DFT results

Compound, Case, Method, Remark, Result
amorphous GaZnO_x (Ga/Zn = 1/1), "Ga atom (bonded to 4 O; 3.56 Å from the defect) at an O vacancy holding one H (charge -1; as H on metal; the missing O was bonded to 2 Ga and 1 Zn; nearest metals Ga at 1.7 Å, Ga at 2.0 Å, Zn at 2.2 Å, Ga at 3.6 Å and Ga at 3.6 Å)", r2SCAN, "not checked against measurements; a learned potential made the glass; metals trap two of the electrons; without the cell's charged background, about 0.2 eV higher per unit of positive charge; with the core hole its sign may differ", "Ga 1s BE shift (initial state only) vs. mean Ga BE of the defect-free film -0.53 eV; initial-state contribution to the Ga 1s binding energy shift, referenced to the same atom with no defect present -0.20 eV"
polar orthorhombic (Pca21) Hf0.5Zr0.5O2 with Sn on 6.25% of the cation sites, "Hf15Zr15Sn2O64 SQS (one configuration), (111) film, in-plane strain +2% biaxial, single domain, long axis labelled 1, polarization axis labelled 3 with its sense taken from the fluorite parent", r2SCAN, not checked against measurements, piezoelectric coefficient e33 -2.11 C m⁻²; piezoelectric coefficient e31 -4.00 C m⁻²; piezoelectric coefficient e32 -2.33 C m⁻²; piezoelectric coefficient e15 -0.66 C m⁻²; piezoelectric coefficient e24 0.52 C m⁻²